Task: estimate the rSCAN result for trigonal NaCu4S4 [P-3m1].
Answer: D(E) averaged from about 0.2 eV below to about 0.2 eV above E_F 0.252 states/eV per atom

Q: What does PET-MAD-S 1.6 (machine-learned potential) give for cubic K2CdZnF6 [Fm-3m]?
A: The bulk modulus K is 74 GPa.

Q: What does BEEF-vdW give for orthorhombic Nb2Ru3IrCo2 [Pmm2] (at 5 GPa)?
A: The D(E) averaged from about 0.2 eV below to about 0.2 eV above E_F is 1.021 states/eV per atom.

Q: What does GAM give for rhombohedral MnIr3O8 [R-3m] (remark: doubtful)?
A: The magnetic moment is 0.02 μB per atom.

Task: estimate the PET-OMAD-S (machine-learned potential) result for hexagonal Pt2Zn4InSi [P-6m2].
Answer: lowest ω_opt(Γ) (< 0 if imaginary) 36.50 1/cm

Q: What does PET-MAD-S 1.6 (machine-learned potential) give for rhombohedral NbSi7C3Ge5 [R3m]?
A: The atomic volume is 17.3 Å^3/atom.

Task: estimate the PET-OMAD-S (machine-learned potential) result for tetragonal LaZnAl2Si [I4mm].
Answer: enthalpy of formation -0.42 eV atom⁻¹

Q: What does PBEsol give for rhombohedral Sc6WO12 [R-3] (+2% uniaxial strain along [1-100]) (remark: doubtful)?
A: The m_e* is 4.04 mₑ.